DFT results

At the DFT (r2SCAN) level, a (010)-oriented surface of SrAgZn$_2$In (Imm2, no. 44) (8.7-Å-thick slab) shows an E$_{surf}$ of 0.78 J m⁻². At the HISS level, Y4Ag3Zn (P4/mmm) shows a density of states within about 0.2 eV of the Fermi energy of 0.533 states/eV per atom. At the DFT (r2SCAN) level, Ba$_3$BiAsS$_8$ (P3m1, no. 156) (remark: doubtful: the cell and its end members may not have kept one structure) shows a ΔE$_{mix}$ vs. P$\bar{3}$m1 Ba$_3$As$_2$S$_8$ and P$\bar{3}$m1 Ba$_3$Bi$_2$S$_8$ of 10.67 meV/atom. At the DFT (r2SCAN) level, the point defect Mg$_{\mathrm{Ni}}$ in NiSi (nickel monosilicide) (Pmmn, no. 59) (1/16 substitution) shows an energy of substitution of 2.71 eV.